According to DFT-PBE, Ir3Ru in Imm2 (remark: doubtful: it includes the strain energy of another functional's geometry) has an energy of mixing from Ru and Ir in the P63/mmc structure of -54.69 meV/atom.